- monoclinic lanthanum chromium oxide La2CrO6 in C2/c, No. 15: DFT (r2SCAN) average vibrational frequency of the lanthanum atoms 132 cm^-1, average vibrational frequency of the chromium atoms 452 cm^-1, average vibrational frequency of the oxygen atoms 399 cm^-1
- orthorhombic barium nickel carbide BaNiC2 in Amm2, No. 38: DFT (r2SCAN) average vibrational frequency of the barium atoms 99 cm^-1, average vibrational frequency of the nickel atoms 196 cm^-1, average vibrational frequency of the carbon atoms 588 cm^-1
- triclinic Ca2MgFe(CO3)4 in P-1, No. 2: r2SCAN+U average vibrational frequency of the calcium atoms 208 cm^-1, average vibrational frequency of the magnesium atoms 309 cm^-1, average vibrational frequency of the iron atoms 201 cm^-1, average vibrational frequency of the carbon atoms 1015 cm^-1, average vibrational frequency of the oxygen atoms 516 cm^-1
- tetragonal Na2YbGeO4 in I-42m, No. 121: DFT (r2SCAN) phonon band center 309 cm^-1, Debye temperature from the mean phonon frequency 592 K, largest gap in the vibrational density of states (VDOS) 186 cm^-1, zero-point energy 57.4 meV/atom, constant-volume specific heat capacity at 298 K 0.454 kJ/(kg K)
- orthorhombic indium(I) tetrafluoroborate in Pnma, No. 62: DFT (r2SCAN) average vibrational frequency of the indium atoms 50 cm^-1, average vibrational frequency of the boron atoms 889 cm^-1, average vibrational frequency of the fluorine atoms 321 cm^-1
- trigonal lithium zirconium selenide LiZrSe2 in P-3m1, No. 164: DFT (r2SCAN) average vibrational frequency of the lithium atoms 239 cm^-1, average vibrational frequency of the zirconium atoms 131 cm^-1, average vibrational frequency of the selenium atoms 151 cm^-1
- cubic Na4Al3Si3O12 in P-43n, No. 218: DFT (r2SCAN) average vibrational frequency of the sodium atoms 160 cm^-1, average vibrational frequency of the aluminum atoms 493 cm^-1, average vibrational frequency of the silicon atoms 599 cm^-1, average vibrational frequency of the oxygen atoms 509 cm^-1
- monoclinic SnTeSe4 in P2/m, No. 10: r2SCAN+rVV10 phonon band center 123 cm^-1, Debye temperature from the mean phonon frequency 236 K, largest gap in the vibrational density of states (VDOS) 0 cm^-1, zero-point energy 22.9 meV/atom, constant-volume specific heat capacity at 298 K 0.257 kJ/(kg K)
- tetragonal magnesium nickel manganese oxide Mg6NiMnO8 in P4/mmm, No. 123: r2SCAN+U average vibrational frequency of the magnesium atoms 337 cm^-1, average vibrational frequency of the nickel atoms 220 cm^-1, average vibrational frequency of the manganese atoms 227 cm^-1, average vibrational frequency of the oxygen atoms 429 cm^-1
- orthorhombic In5As3Se3 in Pmm2, No. 25: r2SCAN+rVV10 average vibrational frequency of the indium atoms 122 cm^-1, average vibrational frequency of the arsenic atoms 176 cm^-1, average vibrational frequency of the selenium atoms 134 cm^-1
- orthorhombic Mg10Si3O14F4 in Pnnm, No. 58: DFT (r2SCAN) average vibrational frequency of the magnesium atoms 353 cm^-1, average vibrational frequency of the silicon atoms 550 cm^-1, average vibrational frequency of the oxygen atoms 504 cm^-1, average vibrational frequency of the fluorine atoms 336 cm^-1
- triclinic Li6CuB4O10 in P-1, No. 2: DFT (r2SCAN) average vibrational frequency of the lithium atoms 414 cm^-1, average vibrational frequency of the copper atoms 211 cm^-1, average vibrational frequency of the boron atoms 905 cm^-1, average vibrational frequency of the oxygen atoms 508 cm^-1
- rhombohedral CsTe2O6 in R-3m, No. 166: DFT (r2SCAN) average vibrational frequency of the cesium atoms 54 cm^-1, average vibrational frequency of the tellurium atoms 230 cm^-1, average vibrational frequency of the oxygen atoms 401 cm^-1
- Heusler Ni2TiGa in Fm-3m, No. 225: DFT (r2SCAN) average vibrational frequency of the nickel atoms 143 cm^-1, average vibrational frequency of the titanium atoms 236 cm^-1, average vibrational frequency of the gallium atoms 178 cm^-1
- monoclinic Ba5Ru2O9(O2) in C2/c, No. 15: DFT (r2SCAN) average vibrational frequency of the barium atoms 100 cm^-1, average vibrational frequency of the ruthenium atoms 256 cm^-1, average vibrational frequency of the oxygen atoms 367 cm^-1
- double perovskite strontium copper tungstate: DFT (r2SCAN) average vibrational frequency of the strontium atoms 126 cm^-1, average vibrational frequency of the copper atoms 207 cm^-1, average vibrational frequency of the tungsten atoms 193 cm^-1, average vibrational frequency of the oxygen atoms 412 cm^-1